{"compound": "tetragonal ordered SrMo0.5W0.5O4", "space_group": "I-4m2, No. 119", "method": "PBEsol", "energy of mixing from SrWO4 and SrMoO4 in the I41/amd structure [meV/atom]": 0.080}